Crystal  Symmetry  Case  Functional  Remark  Result
F4 Rb2 V1  I4/mmm, No. 139  neutral F monovacancy (v_F) (next to 2 V), 28-atom cell  PBEsol  -  total spin magnetic moment of the cell 0.904 μ_B; largest single-site spin moment (m_max) 2.423 μ_B
Li4 Np1 O5  I4/m, No. 87  neutral Li monovacancy (VLi), 30-atom cell  PBEsol  -  total spin magnetic moment of the cell 2 μ_B; largest single-site spin moment (m_max) 0.678 μ_B
Sr2Bi2O5  Pnma  Cd substituting for Bi (site 2 of 2), 1 in 8  r²SCAN+D3(BJ)-ATM  -  total spin magnetic moment of the cell 0.976 μ_B; largest single-site spin moment (m_max) 0.359 μ_B
KBOC  R3m, No. 160  substitutional Ba impurity at the K site (BaK), 1 in 9  LDA  -  total spin magnetic moment of the cell 0.999 μ_B; largest single-site spin moment (m_max) 0.174 μ_B
Mg2 N3 P1  Cmc21, No. 36  substitutional Au impurity at the P site (AuP), 16.7% Au  rSCAN  -  total spin magnetic moment of the cell 2 μ_B; largest single-site spin moment (m_max) 0.464 μ_B
L12 Pd3Sn  Pm-3m  Mg substituting for Sn, 1 in 8  optB86b-vdW  doubtful  total spin magnetic moment of the cell 0.005 μ_B
quadruple perovskite LaCr4Cu3O12  -  substitutional Cl impurity at the O site (ClO), 1 in 24  HSE06  doubtful  total spin magnetic moment of the cell 13 μ_B; largest single-site spin moment (m_max) 2.711 μ_B
Ni1 Sb2 Y6  P-62m, No. 189  neutral Y self-interstitial (Y_i), 27-atom cell  HSE06  doubtful  total spin magnetic moment of the cell 5.641 μ_B